Computed values

CAM-B3LYP predicts that AgIn2SbTe2 (I-4m2) has a theoretical band gap of 2.68 eV. TASK predicts that Mo3WO12 (Cm) (at 6 GPa) has a theoretical band gap of 1.72 eV. HSE06 gives KLi2F3 (Immm) a theoretical band gap of 9.37 eV. HSE06 gives layered LiCoO2 a theoretical band gap of 4.24 eV. mTASK predicts that Rb4H3I (Pm-3m) has a theoretical band gap of 7.26 eV. r2SCAN+SOC predicts that Mo3WN2 (Pmm2) has a theoretical band gap of 0.00 eV. HISS gives AgZnInSe3 (P1) a theoretical band gap of 1.40 eV. HSE06 predicts that RbMgAsBr6 (P312) has a theoretical band gap of 3.93 eV. MS2 predicts that CsRbSbF5 (Amm2) has a theoretical band gap of 5.01 eV. LC-ωPBE gives AlB2P2As (Imm2) (+1% biaxial strain in the (100) plane, other dimensions held) a theoretical band gap of 5.60 eV. rVV10 predicts that Se5S3 (P1) has a theoretical band gap of 1.23 eV. r²SCAN gives Sr3Al2As4 (C2/c) (at 1.5 GPa) a theoretical band gap of 1.49 eV. DD-r2SCANH predicts that Li4Sr3Sn2N6 (C2/m) has a theoretical band gap of 3.15 eV. LAK gives Sn3CdO4 (Amm2) a theoretical band gap of 0.00 eV. N12 predicts that Ag4ZnCuAl2 (Cmmm) (on the lattice of Pd4ZnCuAl2) has a theoretical band gap of 0.00 eV. PBEsol0 gives Mg3NBi (Pm-3m) a theoretical band gap of 1.92 eV. r2SCAN+rVV10 predicts that VMo5 (Cmmm) has a theoretical band gap of 0.00 eV. HSE06 predicts that Pb4SSe2Te (P2/m) has a theoretical band gap of 0.65 eV. HSE06 predicts that HgZn4Te5 (I-4) has a theoretical band gap of 1.81 eV. WC gives zinc-blende SiGe (+1.2% uniaxial strain along [001]) a theoretical band gap of 0.40 eV. Experimentally, Si0.5Ge0.5 (alloy, amorphous) has an optical gap of 1.45 eV (film, hydrogenated a-Si,Ge:H, about 50 at.% Ge, glow discharge, Tauc plot). HSE06 gives ZrTa2 (Fd-3m) a theoretical band gap of 0.00 eV. HSE06 predicts that Rb2K2CdBi2 (R-3m) has a theoretical band gap of 0.82 eV. DD-r2SCANH predicts that ScGa5N6 (Cm) has a theoretical band gap of 3.85 eV. ωB97X gives CsKMg2As2 (P4mm) a theoretical band gap of 5.63 eV. r2SCAN+SOC gives SrMgZn4 (P6/mmm) a theoretical band gap of 0.00 eV. GGA-PBEsol gives Ti3Ru2Cu (P4/mmm) a theoretical band gap of 0.00 eV. r2SCAN+D3(BJ)-ATM gives LaZrBiO6 (P312) a theoretical band gap of 2.42 eV. HSE06 gives MoWGe2Si2 (C2/m) a theoretical band gap of 0.00 eV. HSE06+D3(BJ) predicts that AsOF (Pna2_1) (+3% uniaxial strain along [001]) has a theoretical band gap of 5.41 eV. DD-RSH-CAM gives InAl3Te4 (P6_3mc) a theoretical band gap of 1.55 eV. HSE06 gives NbMoAs2 (P3m1) a theoretical band gap of 0.00 eV. revM06 gives AuAlTe2 (I-42d) a theoretical band gap of 2.71 eV.